With HSE06 + Boltzmann transport with a constant mean free path, we obtain for Li₂AuGa intermetallic (#216) (r2SCAN-relaxed structure) (remark: the same calculation in r2SCAN missed its lab check) an ordinary weak-field Hall coefficient at 295 K (negative if electron-like) of 0.555 ×10⁻¹⁰ m³/C. With rev-vdW-DF2, we obtain for Ta(HBr)NBr₂* on the N-terminated ε-TaN(101̄1) surface (remark: some starts fell apart, so it may be short-lived) a shortest bond from adsorbate Ta to surface N of 2.00 Å, a shortest bond from adsorbate Ta to surface Ta of 2.89 Å, a shortest bond from adsorbate Br to surface Ta of 2.70 Å, a shortest bond from adsorbate N to surface Ta of 2.10 Å, a longest Ta-Br bond length within the adsorbate of 2.74 Å and a Br-H bond length within the adsorbate of 1.47 Å. With r2SCAN+rVV10, we obtain for the reaction O-H* + Hf(MeCp)2Me2 → O-Hf(MeCp)2Me* + CH4 (Hf(MeCp)2Me2 = dimethylbis(methylcyclopentadienyl)hafnium) on hydroxylated monoclinic ZrO2(-111), with 4.5 bridging OH per nm² (1.33 nm² cell) (remark: not checked against measurements) a reaction energy (from the separated reactants to the adsorbed products) of -2.67 eV, a reaction energy (from the separated reactants to the separated products) of -2.58 eV and a desorption energy of the gaseous product of 0.09 eV. With DFT (LDA), we obtain for (Ca, Si)-codoped w-AlN with Ca on 16.7% and Si on 16.7% of cation sites ((0001)-oriented film at +3% biaxial strain, single Al₃₂Ca₈Si₈N₄₈ special quasirandom structure) (remark: the same calculation in r2SCAN+rVV10 missed its lab check) an optical permittivity perpendicular to c of 4.90 and an optical permittivity along c of 4.97. Calculations on a Zn atom (bonded to 5 O at 2.00 to 2.17 Å) in In-Ga-Zn oxide (amorphous, 1:1:2 metal atomic ratio) (non-defective cell, melt-quench realization 2) with LAK on r2SCAN geometries (remark: such values missed their lab check; a learned potential made the glass) yield a quadrupole coupling C_Q of ⁶⁷Zn of 21.9 MHz. With r2SCAN+rVV10, we obtain for wurtzite ZnO with Na on 4.17% of the cation sites and compensating vacancies on 2.08% of the O sites (zero external stress, random alloy modelled by one Zn₄₆Na₂O₄₇ SQS) a mean Bader charge of Zn of 1.28 e, a mean Bader charge of Na of 0.86 e and a mean Bader charge of O of -1.29 e. Calculations on the initial uptake of bis(ethylcyclopentadienyl)ruthenium after the inhibitor aniline (100 Pa; a full layer wherever it stays) on clean Cu(111) vs. SiOCH modelled as methylated a-SiO₂ with 2.8 Si-CH₃/nm² and 1.4 OH/nm² (p_precursor = 10 Pa) with transition-state theory on optB88-vdW//r2SCAN+rVV10 (no better than guessing on published processes) (remark: r2SCAN+rVV10 missed its lab check on sticking probabilities; first steps on ideal surfaces, not a film's selectivity; one patch of a glass that a learned potential made; the limits are for a further step that takes 1 s or no time; the slab may have a lower form; this approach missed its lab check on selectivity; uptake on Cu(111) is rough; uptake on SiOCH is rough) yield a lower limit of log10 of the uptake rate on Cu(111) over that on SiOCH (150 °C) of 9.4, a lower limit of log10 of the uptake rate on Cu(111) over that on SiOCH (250 °C) of 9.8, a lower limit of log10 of the uptake rate on Cu(111) over that on SiOCH (350 °C) of 7.6, a upper limit of log10 of the uptake rate on Cu(111) over that on SiOCH (150 °C) of 18.1, a upper limit of log10 of the uptake rate on Cu(111) over that on SiOCH (250 °C) of 13.2 and a upper limit of log10 of the uptake rate on Cu(111) over that on SiOCH (350 °C) of 10.4. With LAK on r2SCAN geometries, we obtain for a Ga atom (bonded to 4 O; 3.36 Å from the defect) at an O vacancy (charge 0; the missing O was bonded to 3 Ga; nearest metals Ga at 1.6 Å, Ga at 1.6 Å, Ga at 1.9 Å, Ga at 3.4 Å and Ga at 3.5 Å) in amorphous Ga₂O₃ (remark: such values missed their lab check; a learned potential made the glass) a quadrupole coupling C_Q of ⁷¹Ga of -8.8 MHz. With binary-encounter-Bethe (BEB) theory on Hartree-Fock orbitals with an ωB97M-V threshold, we obtain for gaseous CH2CHO (name: vinoxy radical) a peak total electron-impact ionization cross section of 5.67 Å². Calculations on a defect pair of a Mg substitutional on Zn and a F substitutional on O in indium gallium zinc oxide InGaZnO₄ (#10) (Ga and Zn ordered in rows, charge +1, on the O site with 1 Zn at 1.98 Å and 3 In at 2.15 to 2.17 Å, atom: O with 2 Ga at 1.89 Å, 1 Mg at 1.95 Å and 1 Zn at 2.40 Å, 2.0 Å from the defect) with HSE06 ΔSCF on r2SCAN geometries (remark: such values missed their lab check) yield a core-level O 1s binding-energy shift (relative to the same site in the perfect crystal) of 0.24 eV and a core-level O 1s binding-energy shift (relative to the mean over O's sites in the perfect crystal) of 0.51 eV. With ωB97M-V//ωB97X-D3(BJ), we obtain for the gas-phase dissociation SnCpMe3⁻ (rearranged) → SnMe3 + Cp⁻ (remark: not checked against measurements) a dissociation energy at 0 K of 0.69 eV. Calculations on an O atom (bonded to 2 In and 1 Zn; to 2 In, 1 Ga and 1 Zn without the defect; 2.33 Å from the defect) at an O vacancy (charge +2; the missing O was bonded to 2 In and 1 Zn; nearest metals Zn at 2.0 Å, In at 2.4 Å, In at 2.5 Å, In at 3.4 Å and In at 3.5 Å) in In-Ga-Zn oxide (amorphous, 5:1:3 metal atomic ratio) with DFT (r2SCAN) (remark: such values missed their lab check; a learned potential made the glass) yield a quadrupole coupling C_Q of ¹⁷O of 4.36 MHz and a field-gradient asymmetry η of 0.17. Calculations on a free-standing (100) film of 6 cation layers cut from monoclinic (P21/c) Hf0.5Zr0.5O2 (Hf and Zr in alternate planes, at +3% biaxial strain, bare) with one-shot HSE06 on r2SCAN+rVV10 orbitals and geometries (remark: not checked against measurements) yield a surface energy (mean of both faces, relative to the equally strained crystal) of 1.60 J/m2, an energy relative to the bulk monoclinic (P21/c) phase without strain of 561.7 meV per cation and an energy of the equally strained crystal that it was cut from relative to the bulk monoclinic (P21/c) phase without strain of 76.8 meV per cation. With r2SCAN+rVV10, we obtain for perovskite-type SrTiO₃ with 2 Y and 1 vacancy, both on the Sr sublattice, per 4 formula units (lowest in energy of the configurations tested, no applied stress, space group Pm, referred to pseudocubic axes a ≤ b ≤ c) (remark: this method missed its lab check; the cell is polar, so this may be a frozen ferroelectric's response; omits the quantum motion that keeps real SrTiO3 non-polar) a soft-mode frequency along a of 107 cm-1, a soft-mode frequency along b of 282 cm-1, a soft-mode frequency along c of 133 cm-1, a soft-mode share of the ionic permittivity along a of 0.14, a soft-mode share of the ionic permittivity along b of 0.28 and a soft-mode share of the ionic permittivity along c of 0.42. With rev-vdW-DF2, we obtain for Co(CO) surface species on a CoSi₂(111) slab with silicon termination (remark: this method missed its lab check) a formation energy (against Co(s), CH4(g), H2O(g) and H2(g)) of 0.50 eV. With optB88-vdW//rev-vdW-DF2, we obtain for CH3C(CH2)C(CH3)CH2O adsorbed on Ru(10-15) (remark: the same calculation in rev-vdW-DF2 missed its lab check) a formation energy (against CH4(g), H2O(g) and H2(g)) of 3.03 eV. Calculations on CH₃C(CH)CH₃(ads) → CH₃C(C)CH₃(ads) + H(ads) on the Mo(110) surface with r2SCAN+rVV10//rev-vdW-DF2 (remark: the same calculation in rev-vdW-DF2 missed its lab check) yield an activation barrier from the adsorbed reactant of 0.46 eV. With transition-state theory on r2SCAN+rVV10, we obtain for the reaction Si-OH + H2O → Si-OH + H2O of one molecule with one Si-OH bond in OH-containing amorphous SiO₂ (OH/Si molar ratio 1/6, cell composition Si₃₆O₇₅H₆) (reaction at Si in 4-fold O coordination, cleaving a representative 1.61 Å bond to O that links 1 H and 1 Si at an angle of 127°) (remark: not checked against measurements; the glass is a bond-switching model; no tunnelling or back reaction) a log10 of the prefactor in s⁻¹ (including the zero-point term, 25 °C) of 12.4, a log10 of the rate constant in s⁻¹ (once the molecule is beside the bond, 400 °C) of 0.5, a log10 of the rate per bond in s⁻¹ (in equilibrium with the gas at 1 bar, 400 °C) of -2.3, a log10 of the prefactor in s⁻¹ (including the zero-point term, 400 °C) of 11.7, a log10 of the rate constant in s⁻¹ (once the molecule is beside the bond, 900 °C) of 5.0 and a log10 of the rate per bond in s⁻¹ (in equilibrium with the gas at 1 bar, 900 °C) of 0.9. Calculations on single Ni atom on freestanding monolayer 1H-MoTe₂ with a V_Mo defect with r2SCAN+rVV10 (remark: not checked against measurements; assumes that the spin changes freely) yield a barrier to pass through the sheet from its deepest site of 0.21 eV. With r2SCAN+rVV10//rev-vdW-DF2, we obtain for SiH4 adsorbed on Si-terminated hexagonal MoSi2(10-11) (remark: the same calculation in rev-vdW-DF2 missed its lab check) an adsorption energy (negative if bound) of -0.23 eV. With DFT (r2SCAN), we obtain for a defect pair of a H interstitial defect and a F interstitial defect in quartz (SiO₂) (#154) (charge 0, C1 symmetry, local vibrational mode: the 2nd highest of 3, a bend or wag of H across its bond to O, in a phonon gap) (remark: less sure, as it changed much in a smaller cell) a share of the mode's kinetic energy (on the defect's H) of 0.81, a share of the mode's kinetic energy (on an O 0.97 Å from the defect's H) of 0.05, a share of the mode's kinetic energy (on a nearby Si) of 0.04 and an angle of the motion from the c axis (for the defect's H) of 45 degrees. With RPBE//rev-vdW-DF2, we obtain for loss of a C atom from CHC* to the Al/Co-terminated CoAl(110) surface, leaving CH* + C* an activation barrier from the adsorbed reactant of 1.70 eV. Calculations on a Ga substitutional on Al in zinc-blende AlP (#216) (defect conc. 1E20/cm³, charge 0) with PBEsol (partly with r2SCAN force constants) + T-matrix and Boltzmann transport (remark: the same calculation in r2SCAN missed its lab check) yield a mean phonon-defect scattering rate (1 THz) of 0.12 ns⁻¹, a mean phonon-defect scattering rate (1.5 THz) of 0.84 ns⁻¹, a mean phonon-defect scattering rate (2 THz) of 4.5 ns⁻¹, a mean phonon-defect scattering rate (3 THz) of 86 ns⁻¹, a mean phonon-defect scattering rate (4 THz) of 46 ns⁻¹ and a mean phonon-defect scattering rate (6 THz) of 27 ns⁻¹. Calculations on gaseous ZrCp(NH2)2 (name: diamido(cyclopentadienyl)zirconium) with ωB97X-D3(BJ) yield a zero-point energy of 3.611 eV. With CCSD(T)//ωB97X-D3(BJ), we obtain for the gas-phase dissociative ionization e⁻ + SeH(NMe2) → Se(NMe2)⁺ + H + 2 e⁻ (remark: not checked against measurements) a thermochemical threshold energy at 0 K of 10.36 eV. Calculations on a Mo atom (in Cl3Mo; bonded to 3 Cl, and to 4 W of the surface) of the adsorbed product of the step MoCl4* → MoCl3* + Cl* (earlier: MoCl5 dissociates at its bond to Cl) on uncovered (110) face of tungsten (at a coverage of 0.88/nm²) with r2SCAN ΔSCF on r2SCAN+rVV10 geometries (remark: its lab check passed, but had no case like this; its calibration, in a metal, may not carry over; the product may have lower forms; less sure for a transition metal in a compound) yield a core-level Mo 3d5/2 binding energy (from the Fermi level, calibrated to one measured line) of 227.62 eV. With r2SCAN on PBEsol geometries, we obtain for hydrogen atoms randomly occupying nitrogen lattice sites in molybdenum nitride Mo₂N (#141) (19% of N sites, equivalent to 6.2 per 100 total lattice sites) (remark: the perfect host distorts too; even the perfect host changes shape in PBEsol, so it may not keep this structure) a density of states at the Fermi level of 0.50 states/(eV atom). With LDA on rescaled PBEsol geometries, we obtain for the [010]-oriented step edge on the (100) face of Cu (#225) (unreconstructed, monatomic height) (remark: not checked against measurements; not resolved from the numerical error) a step-step repulsion coefficient A (in an energy per length of A/w² for terraces of width w) of 121 meV Å. With harmonic transition-state theory on RPBE//rev-vdW-DF2, we obtain for Al(C₂H₅)₃(a) → Al(C₂H₅)₂(a) + C₂H₅(a), RhAl(110), Al/Rh termination a log10 of the forward rate constant in s⁻¹ (200 °C) of 8.8, a log10 of the forward rate constant in s⁻¹ (300 °C) of 9.4, a log10 of the forward rate constant in s⁻¹ (400 °C) of 9.9, a log10 of the backward rate constant in s⁻¹ (300 °C, per site at unit coverages) of 6.1 and a log10 of the reaction probability per collision from the gas (300 °C) of -8.6. Calculations on the gas-phase reaction TeH(NEtMe) → TeH2 + MeN=CHMe with ωB97M-V//PBE0-D3(BJ) (remark: not checked against measurements) yield a reaction enthalpy at 298 K of 20.3 kJ/mol, a Gibbs energy of reaction at 298 K and 1 bar of -26 kJ/mol, a Gibbs energy of reaction at 500 K and 1 bar of -59 kJ/mol and a Gibbs energy of reaction at 700 K and 1 bar of -90 kJ/mol. With HSE06 on r2SCAN geometries, we obtain for a Zn atom (neighbours O at 1.92, 1.94, 1.97 and 2.02 Å; nearest metal Zn at 2.93 Å; 4.67 Å from the defect) at an O vacancy (charge +1; the missing O was bonded to 3 Ga; nearest metals Ga at 1.7 Å, Ga at 2.7 Å, Ga at 3.2 Å, Zn at 3.3 Å and Zn at 3.4 Å) in In-Ga-Zn oxide (amorphous, 1:2:1 metal atomic ratio) (remark: a learned potential made the glass; this form is never the stable one in HSE06) a net s spin on the atom (in its PAW sphere) of 0.003 electrons, a net p spin on the atom (in its PAW sphere) of 0.003 electrons and a net d spin on the atom (in its PAW sphere) of 0.001 electrons. Calculations on the initial uptake of tetrakis(dimethylamido)hafnium after the inhibitor acetic acid (100 Pa; a layer with a one-molecule gap in each cell wherever it stays) on bare W(110) surface versus an amorphous Si₃N₄ surface with 4.3 NH₂ per nm² and 4.3 NH per nm² (p_precursor = 10 Pa) with transition-state theory on rev-vdW-DF2//r2SCAN+rVV10 (no better than guessing on published processes) (remark: this method missed its lab check on sticking probabilities; first steps on ideal surfaces, not a film's selectivity; one patch of a glass that a learned potential made; the slab has a lower form; this approach missed its lab check on selectivity; uptake on Si3N4 may be too low; uptake on W(110) is rough) yield a log10 of the uptake rate on W(110) over that on Si3N4 (150 °C) of -18.8, a log10 of the uptake rate on W(110) over that on Si3N4 (250 °C) of -15.6 and a log10 of the uptake rate on W(110) over that on Si3N4 (350 °C) of -13.4.